DFT results

Task: estimate the MACE-MPA-0 (machine-learned potential) result for Hf4CoNi3Si4 [Pm].
Answer: Voigt–Reuss–Hill shear modulus 81.50 GPa, polycrystalline Young's modulus (Hill) 210.2 GPa, VRH Poisson's ratio 0.289, isotropic aggregate VP 5.244 km/s, isotropic aggregate VS 2.855 km/s and Debye temperature from elastic wave velocities 387.1 K

Task: estimate the PET-OMAD-S (machine-learned potential) result for monoclinic Zr2V2C3 [C2/m, #12].
Answer: Voigt–Reuss–Hill shear modulus 126.9 GPa, polycrystalline Young's modulus (Hill) 311.3 GPa, VRH Poisson's ratio 0.226, isotropic aggregate VP 7.572 km/s, isotropic aggregate VS 4.503 km/s and Debye temperature from elastic wave velocities 645.8 K

Task: estimate the MACE-MPA-0+D3(BJ) (machine-learned potential) result for Mg2Hg2S3Te [R3m].
Answer: Voigt–Reuss–Hill shear modulus 12.72 GPa, polycrystalline Young's modulus (Hill) 35.03 GPa, elastic stiffness coefficient c11 72.33 GPa, elastic stiffness coefficient c12 38.88 GPa, elastic stiffness coefficient c13 32.39 GPa and elastic stiffness coefficient c33 73.63 GPa

Q: What does GGA-PBEsol give for monoclinic MnFe8Pt3 [P2/m, #10] (remark: not the ground state; doubtful: the cells may differ in a second way, such as a distortion that only some of them made, so their differences needn't come from the stated change)?
A: The Voigt–Reuss–Hill shear modulus is 49.79 GPa and the polycrystalline Young's modulus (Hill) is 135.1 GPa.